[GGA-PBEsol] monoclinic Pd8AuGe2 in No. 12: volume = 14.9 A^3/atom
[rev-vdW-DF2] Zr2Pt2Se5Te3 in Pm, +1.6% uniaxial strain along [100], other dimensions held: near-Fermi-level density of states (DOS, window half-width ≈ 0.4 eV) = 0.285 states/eV per atom, strain energy per atom = 1.721 meV/atom, uniaxial stress (tension positive) = 1.423 GPa
[HSE06+D3] monoclinic C6N6O3 in No. 4, at 6 GPa (remark: doubtful: it relaxed to a cell whose proportions differ from the given one's by over 8%): calculated bandgap = 3.55 eV
[r2SCAN-L] tetragonal CdZnO2 in No. 122 (remark: doubtful: the gap is so narrow that the bands may be crossed or inverted): calculated bandgap = 0.11 eV
[r²SCAN] Fr3HI2 in P-3m1: volume = 52.7 A^3/atom
[PET-OMat-S (machine-learned potential)] orthorhombic MnFePtNi5 in No. 38, +3% [100] uniaxial strain, lateral dimensions fixed: strain energy per atom = 8.182 meV/atom, uniaxial stress (tension positive) = 7.177 GPa
[r2SCAN+rVV10] hexagonal TiMnInC in No. 186: near-Fermi-level density of states (DOS, window half-width ≈ 0.2 eV) = 0.452 states/eV per atom, spin polarization near the Fermi level = 26.99 %, maximum local spin moment = 3.128 Bohr magnetons
[r²SCAN] orthorhombic Cs2GeClBr3 in No. 71, -3% equibiaxial strain in (001), other strain components zero: mh* (harmonic average over directions) = 0.139 mₑ, strain energy per atom = 12.33 meV/atom, avg. in-plane stress (+ = tension) = -1.844 GPa
[r²SCAN] rhombohedral Na2LiCu3Si6 in No. 155: formation enthalpy = 0.23 eV atom⁻¹
[r²SCAN] rhombohedral In6AlSb7 in No. 160, uniaxial [1-100] strain of -1.5%: strain energy per atom = 1.563 meV/atom, uniaxial stress (tension positive) = -0.957 GPa
[HSE] trigonal Nb2Co4Si3 in No. 164: near-Fermi-level density of states (DOS, window half-width ≈ 0.2 eV) = 0.541 states/eV per atom
[r²SCAN] orthorhombic Sr2TaNO3 in No. 71: calculated min. direct gap = 1.073 eV